DFT results

When a (10-11)-oriented surface of 33R-silicon carbide (terminated by SiC over SiC and SiC, from the bulk band edges) is calculated with hybrid DFT (HSE06), the ionization potential is 6.33 eV. As measured, SiC (phase not stated) has an ionisation energy of 6.46 eV (p-type; sum of electron affinity and band gap).